Computed values

formula & symmetry & theory & formation enthalpy [eV atom⁻¹] \\
\hline
Co6PdSn4 & P3m1 & DFT-PBEsol & 0.0 \\
CuLi8 & I4/mmm & BEEF-vdW & 0.0 \\
GaO8ScV2 & P-1 & DFT-PBEsol & -2.5 \\
S8Sb3V & R-3m & rev-vdW-DF2 & -0.5 \\